First-principles data

[PET-MAD-S 1.6 (machine-learned potential)] triclinic Hg4Au3AgSe3S (P1): ΔE_f = -0.16 eV/atom
[r2SCAN meta-GGA] rhombohedral SnPd4Y2 (R-3m): ΔE_f = -0.85 eV/atom
[SevenNet-0+D3(BJ) (machine-learned potential)] orthorhombic Tl2O2ClBr (Pmm2), 2D sheet, 1 layer: ΔE_f = -0.73 eV/atom
[r²SCAN+SOC] SnGe2Se2Te (P3m1) (remark: doubtful: it includes the strain energy of another functional's geometry): ΔE_f = -0.18 eV/atom
[HSE06+D3(BJ)] trigonal GaInGe2Te6 (P312): ΔE_f = -0.20 eV/atom
[DFT-LDA] tetragonal ZnAgHf (I4mm) (remark: doubtful: it includes the strain energy of another functional's geometry): ΔE_f = -0.09 eV/atom
[r2SCAN meta-GGA] Hf2CrSi2 (P4/mbm) (remark: doubtful: it includes the strain energy of another functional's geometry): ΔE_f = -0.61 eV/atom
[rVV10] monoclinic PtSn2S5Se (Cm), 2D sheet, 1 layer: ΔE_f = -0.39 eV/atom
[PET-OMat-S (machine-learned potential)] tetragonal Cu2ErSi2 (I4/mmm): ΔE_f = -0.58 eV/atom
[DFT (PBEsol)] BaPt (P63/mmc): ΔE_f = -0.70 eV/atom
[DFT (PBEsol)] SrCuInSe3 (P21/m): ΔE_f = -0.92 eV/atom
[HSE06 hybrid DFT] CrRh3 (P-6m2) (remark: doubtful: it includes the strain energy of another functional's geometry): ΔE_f = 0.21 eV/atom